## gaseous BCl(NH2)2, name: diaminochloroborane
CCSD(T)//ωB97X-D3(BJ) results
vertical ionization energy: 9.88 eV